formula, symmetry, system, method, result
Lu2WO6, #19, V(W), r²SCAN with HSE06 band edges, number of unpaired electrons per defect of charge +2 0.00; number of unpaired electrons per defect of charge +1 1; number of unpaired electrons per defect of charge -1 1; number of unpaired electrons per defect of charge -2 0.00; number of unpaired electrons per defect of charge -3 1; number of unpaired electrons per defect of charge -4 0.00
CsDyCdTe3 (021), #63, "outermost layer half a plane of Dy, subsurface Te", r²SCAN+rVV10, Δz of surface Dy (positive away from the slab center) -0.59 Å